First-principles data

Crystal	Symmetry	Case	Method	Remark	Elastic Debye temperature [K]	observed
intermetallic W$_3$Ta$_3$PtAg	Pmmm	-	r²SCAN	-	276.2	-
Ga$_3$PAs$_2$	I$\bar{4}$m2	-	GGA-PBE	-	354.0	-
lutetium aluminum oxide LuAl$_3$O$_6$	R3	-	GGA-PBE	-	635.4	-
yttrium indium nitride Y$_2$InN$_3$	Immm	-	GGA-PBE	-	509.5	-
SnSi$_7$C$_8$	Pm	-	SevenNet-0 (machine-learned potential)	-	803.5	-
intermetallic Ru$_2$PtNi	P4/mmm	-	RPBE	-	412.0	-
SiGe	P3m1	-	GGA-PBEsol	-	444.4	-
CsCl-type LuHg	Pm$\bar{3}$m	-	GGA-PBE	-	172.3	-
CsHg4As3	P4/mmm	-	revPBE	-	107.7	-
B1 BeSe	-	-	GGA-PBEsol	-	510.6	-
indium scandium nitride InScN$_2$	R3m	-	GGA-PBEsol	-	402.5	-
Al3As2Sb	Imm2	-	PET-OMAD-S (machine-learned potential)	-	334.6	-
GeSi$_{11}$	C2	-	PET-OMAD-S (machine-learned potential)	-	530.8	-
Ag$_2$BaMgP$_2$O$_8$	P$\bar{3}$m1	-	GGA-PBEsol	-	366.6	-
bismuth scandium fluoride BiSc$_2$F$_9$	Cmmm	-	GGA-PBEsol	-	381.6	-
marcasite-type RuAs$_2$	Pnnm	-	LDA	-	486.1	-
ruthenium nickel silicide RuNiSi$_2$	P4/mmm	-	GGA-PBE	-	448.9	-
molybdenum boride MoB$_2$	P6/mmm	lattice fixed to that of VB$_2$	GGA-PBEsol	-	893.9	unstrained MoB2 (phase not stated): Debye temperature = 534 K (calorimetric, low temperature, acoustic modes only convention, low-temperature heat capacity)
HfGeO$_4$	P$\bar{4}$2$_1$m	-	GGA-PBEsol	-	567.3	-
In$_4$PAs$_2$Sb	Cm	-	GGA-PBEsol	doubtful	232.9	-
InNa3O2	Pmmm	-	SevenNet-l3i5 (machine-learned potential)	-	308.4	-
GaAl2P3	P3m1	-	LDA	-	504.6	-
B2 ZrRu	Pm$\bar{3}$m	-	GGA-PBE	-	379.8	-
open-framework Si (Si24)	Cmcm	-	PET-OMat-S (machine-learned potential)	-	545.0	Si (diamond-type, Fd-3m): Debye temperature = 636 K (calorimetric)